Compound & Case & Functional & Remark & Intensity-weighted mean harmonic frequency [1/cm] \\
\hline
α-cristobalite SiO2(101) with 4.9 single silanols per nm² & band of the rock of CH3 bonded to C (mixed with the rock of CH2 bonded to C and O; the 3rd highest in wavenumber of 3 such; 3 modes per cell) at the reacting site after the step O-H* + Hf(OEt)4 → O-Hf(OEt)3* + EtOH, 1.6 nm² cell & DFT (PBEsol) & such values missed their lab check in r2SCAN+rVV10; the product may have lower forms & 771 \\